compound, theory, remark, index of refraction, birefringence δ
alpha-CuN₃, PBE, "of the electrons alone, at long wavelengths", 1.92, 1.09